Computed values

Compound  Case  Method  Remark  Result
AbA CaC stacking configuration of the H-WSTe-on-MoSe2 bilayer (S-W-Te, S facing MoSe2)  sites labeled bottom to top, uppercase for anions and lowercase for cations, strained to the same lattice parameter  r²SCAN+rVV10  not checked against measurements  relative energy with respect to AbA BcB stacking 5.06 meV per unit cell; interlayer separation measured between the facing planes of atoms 3.162 Å; electrostatic potential jump from the vacuum below to the vacuum above 1498.8 mV; interlayer shear mode of rigid layers 15.0 cm⁻¹; out-of-plane rigid-layer mode frequency 27.4 cm⁻¹; electron transfer from the bottom layer to the top layer -0.63 ×10¹² cm⁻²
AA-stacked bilayer MoS2 (parallel, AbA AbA)  biaxial strain ε = +1%, site order: bottom to top, uppercase = anion  rev-vdW-DF2  not checked against measurements; sensitive to the choice of valence shells  relative energy with respect to AbA BcB stacking 74.19 meV per unit cell; interlayer separation measured between the facing planes of atoms 3.629 Å
parallel bilayer of H-MoTe2 midway between AbA BcB and AbA CaC stacking  biaxial strain ε = -2%, site order: bottom to top, uppercase = anion  rev-vdW-DF2  not checked against measurements; sensitive to the choice of valence shells  relative energy with respect to AbA BcB stacking 20.10 meV per unit cell; interlayer separation measured between the facing planes of atoms 3.631 Å